DFT-r2SCAN run on amorphous InGaZnO4 (cooled at 270 K/ps), O atom (bonded to 2 In and 2 Zn; 3.30 Å from the defect) at an O vacancy holding one H (charge +1; as H on metal; the missing O was bonded to 2 In, 1 Ga and 1 Zn; nearest metals Ga at 1.8 Å, Zn at 2.2 Å, In at 2.6 Å, In at 2.8 Å and Ga at 3.3 Å) (remark: not checked against measurements; a learned potential made the glass; without the cell's charged background, about 0.2 eV higher per unit of positive charge; with the core hole its sign may differ) finished: O 1s binding energy shift without final-state effects, relative to the O average in the defect-free film = 0.41 eV, O 1s binding energy shift without final-state effects, relative to the same atom in the absence of the defect = 0.28 eV